{"formula": "the reaction CH3N* → CH2N* + H* on Al/Ni-terminated NiAl(110)", "xc": "RPBE//rev-vdW-DF2", "remark": "not checked against measurements", "reaction energy (each species adsorbed separately) [eV]": 0.53}
{"formula": "4H-SiC(0001), with one H on each top Si atom, after adsorbing 2.0 HCl per nm²", "case": "0.98 nm² cell", "xc": "r2SCAN+rVV10", "remark": "a rebuilt layer, which a real surface needn't reach; on the hexagonally stacked one of this polytype's two terraces", "mean Bader charge (added H bonded to 1 C) [e]": 0.00, "mean H-C bond length (added H bonded to 1 C) [Å]": 1.082}
{"formula": "the reaction Co(CO)(NO)* → Co(NO)* + CO* on Co/Si-terminated CoSi(100)", "xc": "r2SCAN+rVV10//rev-vdW-DF2", "remark": "the same calculation in rev-vdW-DF2 missed its lab check; the slab's lower magnetic state isn't used", "activation barrier from the adsorbed reactant [eV]": 0.45}
{"formula": "intermetallic Rb2Au3", "sg": "Immm", "case": "r2SCAN structure, axes a < b < c", "xc": "r2SCAN + SOC", "ballistic conductance per area (across the (111) plane) [×10¹⁵ S/m²]": 0.291}
{"formula": "α-cristobalite SiO2(101) with 4.9 Q³ silanols/nm²", "case": "O atom (in C2H7O2Si; bonded to H and O; accepting an H bond from O, donating an H bond to O) of the adsorbed product of the step O-SiMe2(NMe2)* + H2O2 → O-SiMe2(OOH)* + HNMe2 (earlier: SiMe2(NMe2)2 binds at O-H and loses NMe2 as HNMe2), coverage 0.61 per nm²", "xc": "HSE06 ΔSCF on r2SCAN+rVV10 geometries", "remark": "its lab check passed, but had no case like this; the product may have lower forms; less sure, as electrons probably drifted into a level that the hole pulls down", "core-level O 1s binding energy (from the vacuum level of the adsorbate-free surface, calibrated to one measured line) [eV]": 539.38, "core-level O 1s binding-energy shift (relative to the substrate's own line) [eV]": 1.43}
{"formula": "diamond cubic Si", "sg": "Fd-3m", "case": "Au on Si's site next to interstitial C, charge -2, spin 1/2, about Cs symmetry, nucleus: Au with 5 Si at 2.42 to 2.52 Å, part of the defect, 3.48 Å from the atom with the most spin", "xc": "DD-PBE0 on HSE06 geometries", "remark": "transition-metal guests' couplings missed their lab check; another electronic state than HSE06's", "isotropic ¹⁹⁷Au hyperfine coupling a [MHz]": -12.3, "axial ¹⁹⁷Au hyperfine coupling b (A∥ = a + 2b) [MHz]": 9.82}
{"formula": "low-density a-InGaZnO4 model with ρ = 4.75 g·cm⁻³", "case": "O atom (bonded to 1 In and 3 Zn; 3.47 Å from the defect) at interstitial H (charge +1; as a hydroxyl; nearest metals Ga at 2.5 Å, In at 2.8 Å, In at 2.9 Å, In at 3.0 Å and In at 3.0 Å)", "xc": "r2SCAN", "remark": "not checked against measurements; a learned potential made the glass; includes a lasting rearrangement of the glass; without the cell's charged background, about 0.2 eV higher per unit of positive charge; with the core hole its sign may differ", "initial-state O 1s binding-energy shift (relative to its element's mean in the defect-free film) [eV]": 0.50, "initial-state O 1s binding-energy shift (relative to the same atom without the defect) [eV]": 0.30}
{"formula": "AlN(10-10) surface with each top-layer Al capped by one NH2 and each top-layer N by one H", "case": "band of the Al-N stretch of NH2 bonded to Al (mixed with the motion of the slab's own bonds; one mode per cell) at the reacting site after the step N-H* + MoO2Cl2 → N-MoO2Cl* + HCl, 0.9 nm² cell", "xc": "PBEsol", "remark": "the product may have lower forms", "harmonic wavenumber [cm-1]": 713}
{"formula": "amorphous 2:1:2 indium-gallium-zinc oxide", "case": "O atom (bonded to 3 In and 1 Ga; 3.28 Å from the defect) at an O vacancy holding two H (charge 0; as two H on metals; the missing O was bonded to 1 In, 1 Ga and 2 Zn; nearest metals Zn at 2.0 Å, Zn at 2.0 Å, Ga at 2.5 Å, In at 2.8 Å and Zn at 3.1 Å)", "xc": "r2SCAN", "remark": "not checked against measurements; a learned potential made the glass; includes a lasting rearrangement of the glass; with the core hole its sign may differ", "initial-state O 1s binding-energy shift (relative to its element's mean in the defect-free film) [eV]": 0.01, "initial-state O 1s binding-energy shift (relative to the same atom without the defect) [eV]": 0.16}
{"formula": "monoclinic gallium oxide", "case": "vacancy–carbon complex (V_O–C_O), charge +1, spin 1/2, on the O site with 3 Ga at a mean 1.91 Å and the O site with 4 Ga at a mean 2.01 Å, about Cs symmetry, nucleus: Ga with 3 O at 1.87 to 1.89 Å and 1 C at 1.94 Å, 1.94 Å from the atom with the most spin", "xc": "PBEsol on HSE06 geometries", "remark": "this charge is never the stable one", "quadrupole coupling eQVzz/h of ⁶⁹Ga [MHz]": -37.8, "net spin on the atom (in its Voronoi cell) [electrons]": 0.020}
{"formula": "dissociative electron attachment to gas-phase ZrHCl2 yielding H⁻ and ZrCl2", "xc": "PBE0-D3(BJ)//ωB97X-D3(BJ)", "remark": "not checked against measurements", "thermochemical threshold energy at 0 K [eV]": 2.37}
{"formula": "substitutional Mo at the Al site 2.2 Å below the Al/Ir-terminated IrAl(110) surface", "xc": "r2SCAN+rVV10 on rescaled rev-vdW-DF2 geometries", "remark": "the same calculation in rev-vdW-DF2 missed its lab check on pure metals", "substitution energy (Mo taken from solid Mo, Al returned to solid Al) [eV]": 2.73, "segregation energy (from the like site 4.4 Å deep, negative if this site is favored) [eV]": -1.05}
{"formula": "gas-phase abstraction Ni(acac)2 + H → Ni(CH3C(O)CHC(CH2)O)(acac) + H2", "case": "acac: acetylacetonate", "xc": "ωB97X-D3(BJ)", "remark": "a ground state's spin is unsure", "reaction entropy at 298 K and 1 bar [J/(mol K)]": 15.8, "zero-point contribution to the reaction enthalpy [kJ/mol]": -8.5}
{"formula": "Si0.5Ge0.5(100)-(2×1), with one H on each dimer atom", "case": "surface Si atom (bonded to H, Ge and Si, and to C of the adsorbate; 0.1 Å below the adsorbate-free surface's top heavy atom) beside reacted InMe3 (split into CH3In (on Ge) and 2 × CH3 (on Si)), coverage 0.82 per nm²", "xc": "PBEsol ΔSCF on r2SCAN+rVV10 geometries", "remark": "its lab check passed, but had no case like this; one random arrangement of the alloy; other products may be lower", "core-level Si 2p3/2 binding energy (from the vacuum level of the adsorbate-free surface, calibrated to one measured line) [eV]": 104.31, "core-level Si 2p3/2 binding-energy shift (relative to the substrate's own line) [eV]": 0.23}
{"formula": "amorphous 2:2:1 indium-gallium-zinc oxide", "case": "Ga atom (bonded to 6 O at 1.95 to 2.05 Å), defect-free, quenched sample 7", "xc": "r2SCAN", "remark": "such values missed their lab check; a learned potential made the glass; the sign means little, as η is near 1", "quadrupole coupling C_Q of ⁷¹Ga [MHz]": -5.1, "field-gradient asymmetry η": 0.95}
{"formula": "a-Si3N4 with 4.3 NH2 sites and 4.3 NH sites per nm² of surface", "case": "N atom (bonded to 2 C and Zr, and to Si of the surface) of intact adsorbed ZrCp(NMe2)3, coverage 0.86 per nm²", "xc": "HSE06 ΔSCF on r2SCAN+rVV10 geometries", "remark": "its lab check passed, but had no case like this; one small patch, and a learned potential made the glass; the surface is metastable, as it has a lower form; partly dissociated, with a bond stretched by over 18%; a bond of the surface opens", "core-level N 1s binding energy (from the vacuum level of the adsorbate-free surface, calibrated to one measured line) [eV]": 403.53, "core-level N 1s binding-energy shift (relative to the substrate's own line) [eV]": 2.46}